Crystal	Case	Functional	Remark	Result
interstitial O near the SiO2/Si(110) interface	5.7 Å from interface 2 inside amorphous SiO2, coordinated by 1 H + 1 O in the 0 charge state and by 1 H + 1 Si in the -2 state	TASK	one site in one model; a metastable level in HSE06; the defect moves or rebonds away from this site; the same calculation in HSE06 missed its lab check	transition level above valence band of Si (0/-1) 0.64 eV
Si_db + O (site back-bonded to three Si) near the interface of a HfSiO4 film on a Si(001) substrate	0.6 Å from the bottom HfSiO4/Si(001) interface (interface 2), on the Si side	HISS	one site in one model; one charge is only metastable; a lower structure may be missing; the passivant also bonds to other atoms; the defect moves or rebonds away from this site; includes a wider rearrangement of the stack; the same calculation in HSE06 missed its lab check	transition level above valence band of Si (0/-1) -0.27 eV
interstitial O near the Si4O5N2/Si(001) interface	on the amorphous Si4O5N2 side of interface 1 at 2.7 Å, 1 N + 1 Si neighbours in the 0 state and 2 Si in the -2 state	HISS	one site in one model; not converged with the cell's size; the same calculation in HSE06 missed its lab check	transition level above valence band of Si (0/-1) 0.63 eV; transition level above valence band of Si (-1/-2) 0.95 eV